Simulation summary

## ScSi2NbO8 [I-4m2, #119]
MACE-MPA-0+D3(BJ) (machine-learned potential) results
lowest optical phonon at the zone centre (negative if imaginary): 133.2 cm⁻¹

## ordered Ge0.125Si0.875 [Cm, #8], pressurized to 2 GPa
DFT-PBEsol results
lowest optical phonon at the zone centre (negative if imaginary): 86.25 cm⁻¹

## wurtzite aluminum nitride [P63mc, #186], +1.6% strain along [0001], no Poisson relaxation
PBEsol+D3 results
lowest optical phonon at the zone centre (negative if imaginary): 233.6 cm⁻¹

## ordered PbS0.5Se0.5 [Amm2, #38]
DFT (LDA) results
lowest optical phonon at the zone centre (negative if imaginary): -39.30 cm⁻¹

## In6SbAs2P3 [P31m, #157], +2% biaxial strain in (0001), no Poisson relaxation
GFN1-xTB (tight binding) results
lowest optical phonon at the zone centre (negative if imaginary): 31.23 cm⁻¹

## TiMo [Cmmm]
DFT-PBE results
lowest optical phonon at the zone centre (negative if imaginary): 166.0 cm⁻¹

## ordered Sn0.2Si0.8C [I-4m2, #119]
PET-OMAD-S (machine-learned potential) results
lowest optical phonon at the zone centre (negative if imaginary): 135.2 cm⁻¹

## AuYO2 [P3m1, #156]
MACE-MPA-0 (machine-learned potential) results
remark: doubtful
lowest optical phonon at the zone centre (negative if imaginary): -32.64 cm⁻¹